First-principles data

Crystal & Symmetry & Functional & Re ε$_{r}$ at 633 nm wavelength & Optical dielectric constant (imaginary part, 633 nm) \\
\hline
V$_{4}$SnC$_{2}$Sb & P-6m2, #187 & r2SCAN & -1.5 & 17 \\
Ta$_{5}$Ge & Cmmm, #65 & r2SCAN & 0.44 & 28 \\